Computed values

crystal  symmetry  case  method  result  lab value
Ni2AgSn  P63/mmc  -  DFT-HSE06  theoretical energy gap 0.00 eV  -
Co2AgAl  No. 156  -1% uniaxial strain along [1-100]  DFT-r2SCAN  magnetization M 0.91 μB per atom  -
LiSc2NbO6  No. 146  +4.5% biaxial strain in the (0001) plane, other dimensions held  PBEsol0+SOC  theoretical smallest direct gap 6.103 eV; energy difference ΔE with respect to the unstrained lattice 48.90 meV atom⁻¹; mean in-plane stress σ_∥ (positive = tensile) 14.21 GPa  -
ZrCo2As2  No. 139  -  TPSS  magnetization M 0.25 μB per atom  -
Ti4PAsBiSb  No. 10  +1.5% biaxial strain in the (001) plane  MACE-MPA-0 (machine-learned potential)  V/N 19.4 Å³ per atom  -
LaLuNb2O8  No. 8  -2% biaxial strain in the (001) plane  DFT-r2SCAN  energy difference ΔE with respect to the unstrained lattice 8.100 meV atom⁻¹; mean in-plane stress σ_∥ (positive = tensile) -4.796 GPa  -
PbSiS4  No. 82  -  DFT-r2SCAN  ρ 3.779 g cm⁻³; average nearest-neighbor distance ⟨d_NN⟩ 2.192 angstrom; unit-cell parameter a 5.828 angstrom; c 9.405 angstrom; mean bond length between the Pb site and its 4 nearest neighbours 2.540 angstrom  -
HgF  I4/mmm  -  r2SCAN+rVV10  unit-cell parameter a 3.594 angstrom; c 11.01 angstrom; ρ 10.25 g cm⁻³  a = 3.66, c = 10.9 Å (calomel type (D3_1)), density = 8.73 g/cm³ (given as specific gravity)